DFT results

When AlLaNi [C2/m, no. 12] is calculated with PBEsol, the resistivity at 300 K is 34.5 μΩ cm. When AuGeHf₄N₂ [P-6m2, no. 187] is calculated with r2SCAN, the resistivity at 300 K is 42.5 μΩ cm.